Simulation summary

At the RPBE//r2SCAN+rVV10 level, the etch step *AsH + HBr(g) → Br (on 1 Ga) + *AsH-H (HBr splitting its H-Br bond; once the site has reacted with 1 HBr) on clean GaAs(110) surface (lateral cell size: 1.35 nm²) (remark: not checked against measurements) shows a reaction energy ΔEr (product relative to isolated reactants) of -0.01 eV. According to RPBE//rev-vdW-DF2, the dissociation of adsorbed CH3C(CH2)N into adsorbed CH3CN and CH2 on Si-terminated CoSi2(111) with 2.7 preadsorbed Co atoms per nm² (periodic surface cell of 1.12 square nanometres) (remark: not checked against measurements) has a reaction energy at infinite separation of the adsorbed species of 0.59 eV. According to r2SCAN on r2SCAN+rVV10 geometries, the reaction Zn-O + H2O → Zn-OH + H-O of one molecule with one Zn-O bond in non-crystalline ZnSnO3 (at one 1.98 Å bond picked for a low product, with the attacked Zn bonded to 5 O, and the leaving O to 2 Zn and 2 Sn at angles of 94°, 102° and 108° to the bond) (remark: the same calculation in r2SCAN+rVV10 missed its lab check on reaction energies; a learned potential made the glass; other bonds change too; the search is unsure in glasses with a metal; the attacked bond doesn't fully break) has a reaction energy relative to the gas-phase molecule and the pristine glass (negative = exothermic) of -0.10 eV. At the rev-vdW-DF2//r2SCAN+rVV10 level, the etch step *TiCl2 + HCl(g) → *TiCl2-Cl + H (on 1 O), where Cl is shared with Ti (HCl splitting its H-Cl bond) on chlorinated rutile TiO2(110), with 2.6 terminal Cl and 2.6 bridging Cl per nm² (at a site where one Ti atom starts bonded to O at 1.83, O at 1.84, O at 1.96, O at 2.01, Cl at 2.47, Cl at 2.50 Å, 1.15 nm² cell) (remark: not checked against measurements; includes the strain of a crowded layer; other bonds change too; sensitive to the slab's thickness; the product isn't quite the equation's) shows a ΔE from the separated reactants to the product of -0.11 eV. According to RPBE//rev-vdW-DF2, the elementary step CH4* → CH3* + H* on CH3-precovered Rh(211) (7.5 CH3/nm²) (periodic surface cell of 1.07 square nanometres) (remark: not checked against measurements) has a reaction energy at infinite separation of the adsorbed species of 1.77 eV. According to optB88-vdW//rev-vdW-DF2, SiH3CH3* → SiH2CH3* + H* (MnP-type RhSi(011), b < a < c, Si-terminated, precovered with 12.6 Si nm⁻²) (periodic surface cell of 1.58 square nanometres) (remark: not checked against measurements; the search may have missed a lower arrangement of the layer) has a reaction energy at infinite separation of the adsorbed species of -0.72 eV. According to RPBE//rev-vdW-DF2, the reaction cyclo[CH(SiI2)CHCHCHCH]* → cyclo[CH(SiI)CHCHCHCH]* + I* on Sc/Si-terminated ScSi(010) (axes c < a < b) (remark: not checked against measurements) has a reaction energy at infinite separation of the adsorbed species of -1.34 eV. According to RPBE//rev-vdW-DF2, the reaction Ru(dmbd)* → Ru* + dmbd* on Al/Ru-terminated RuAl(110) (dmbd: 2,3-dimethylbutadiene) (remark: this method puts whole depositions too far uphill) has a reaction energy at infinite separation of the adsorbed species of 0.61 eV. At the rev-vdW-DF2 level, Br atom transfer from adsorbed MoOBr3 to the Si-terminated Mo5Si3(110) surface, leaving MoOBr2* (remark: this method puts whole depositions too far uphill) shows a reaction energy at infinite separation of the adsorbed species of -0.88 eV. At the RPBE//rev-vdW-DF2 level, the reaction Hf(N(CH3)2)4(NH)* → Hf(HN(CH3)2)(N(CH3)2)3N* on Hf/N-terminated HfN(100) (remark: this method puts whole depositions too far uphill) shows a reaction energy at infinite separation of the adsorbed species of 0.71 eV. At the rev-vdW-DF2//r2SCAN+rVV10 level, the reaction NMe2* → MeN=CH2* + H* (ligand's decomposition on a metal; following HNMe2 → NMe2* + H) on Ta(110) clean surface (1.23 nm² simulation cell) (remark: not checked against measurements; the starting surface has a lower form) shows a reaction energy for forming the product at the most favorable site found of -1.42 eV. At the r2SCAN+rVV10//rev-vdW-DF2 level, the reaction CH3OH* → CH3* + OH* on Mo(321) precovered with 6.3 Br per nm² (1.11 nm² cell) (remark: not checked against measurements) shows a reaction energy at infinite separation of the adsorbed species of -1.64 eV. At the optB88-vdW//rev-vdW-DF2 level, iodine loss from adsorbed SiI3 (SiI3* → SiI2* + I*) on the Mo/Si-terminated (110) slab of tetragonal MoSi2 (remark: not checked against measurements) shows a reaction energy at infinite separation of the adsorbed species of -0.27 eV. At the r2SCAN+rVV10 level, the ligand transfer F* + SiBr4 → Br* + SiFBr3, which hands Br to a top Zr atom (originally bonded to 5 F and 3 O) on fluorinated m-ZrO2(-111) with 18.0 F/nm² (in-plane supercell area: 1.33 nm2) (remark: not checked against measurements; the product has a lower form; the starting site has a lower form; the surface is metastable, as it has a lower form) shows an overall reaction energy, separated reactants to separated products of 0.63 eV and a desorption energy of the product molecule of 0.82 eV. According to r2SCAN+rVV10//rev-vdW-DF2, the reaction Ni(iPr-amd)* → Ni(CH3CH(CH3)NC(CH3)NC(CH3)CH3)* + H* on Al-terminated Ni2Al3(10-11) (iPr-amd: N,N'-diisopropylacetamidinate) (remark: this method puts whole depositions too far uphill) has a reaction energy at infinite separation of the adsorbed species of -0.17 eV. According to ωB97M-V//r2SCAN+rVV10, the reaction Te (adatom) + As (top layer) → Te (top layer) + As (adatom) (an adatom's exchange into the top layer) on clean AlAs(110) surface (1.36 nm² simulation cell) (remark: not checked against measurements) has a reaction energy of 0.21 eV and a reaction energy for forming the product at the most favorable site found of 0.11 eV.